[DFT (r2SCAN)] (001)-oriented FeRh4 surface (I4/mmm), d_slab = 9.2 Å (remark: not the ground state; doubtful): mean distance to the closest neighbouring atom = 2.640 Å, film thickness t from the outermost nuclear positions = 7.298 Å, smallest interatomic separation = 2.630 Å
[DFT (r2SCAN)] (010)-oriented LaPdCuSn2 surface (P2_1/m), d_slab = 13.4 Å: mean distance to the closest neighbouring atom = 2.750 Å, film thickness t from the outermost nuclear positions = 11.83 Å, smallest interatomic separation = 2.564 Å
[DFT-PBEsol] Ta6Ru5Rh, (100) film, about 12 Å thick ({110} on the underlying tetragonal axes), with Fe for the outermost Ru: mean distance to the closest neighbouring atom = 2.557 Å, vertical height h between the lowest and highest atoms = 10.36 Å, shortest interatomic distance between a substituted site and the remainder of the film = 2.407 Å
[DFT (r2SCAN)] (010)-oriented RhCu5 surface (C2/m), d_slab = 3.6 Å: mean distance to the closest neighbouring atom = 2.468 Å, film thickness t from the outermost nuclear positions = 1.772 Å, smallest interatomic separation = 2.461 Å
[DFT (r2SCAN)] (101)-oriented AgCu9 surface (P4/mmm), d_slab = 7.7 Å: mean distance to the closest neighbouring atom = 2.470 Å, film thickness t from the outermost nuclear positions = 6.837 Å, smallest interatomic separation = 2.432 Å
[hybrid DFT (HSE06)] Cd2Zn3S2Se3 (Imm2), (100) surface, 8.0 Å film: mean distance to the closest neighbouring atom = 2.419 Å, film thickness t from the outermost nuclear positions = 6.812 Å, smallest interatomic separation = 2.293 Å
[DFT (r2SCAN)] (010)-oriented Mg2Pt3Pd8 surface (P-1), d_slab = 5.9 Å: mean distance to the closest neighbouring atom = 2.666 Å, film thickness t from the outermost nuclear positions = 5.161 Å, smallest interatomic separation = 2.637 Å
[DFT (r2SCAN)] TaVB4 (P6/mmm), (11-20) surface, 6.1 Å film: mean distance to the closest neighbouring atom = 1.936 Å, film thickness t from the outermost nuclear positions = 4.603 Å, smallest interatomic separation = 1.722 Å
[DFT (r2SCAN)] (10-10)-oriented La6In2Al surface (P-62m), d_slab = 14.6 Å: mean distance to the closest neighbouring atom = 3.250 Å, film thickness t from the outermost nuclear positions = 12.67 Å, smallest interatomic separation = 3.190 Å
[DFT (r2SCAN)] (10-11)-oriented PtAg2 surface (P-3m1), d_slab = 4.6 Å: mean distance to the closest neighbouring atom = 2.698 Å, film thickness t from the outermost nuclear positions = 3.597 Å, smallest interatomic separation = 2.626 Å
[DFT (r2SCAN)] RhNi3Al4 (P4/mmm), (110) surface, 8.2 Å film: mean distance to the closest neighbouring atom = 2.442 Å, film thickness t from the outermost nuclear positions = 6.360 Å, smallest interatomic separation = 2.379 Å
[DFT (r2SCAN)] (11-20)-oriented Ti4GaC2Se surface (P-6m2), d_slab = 6.3 Å: mean distance to the closest neighbouring atom = 2.182 Å, film thickness t from the outermost nuclear positions = 6.041 Å, smallest interatomic separation = 2.010 Å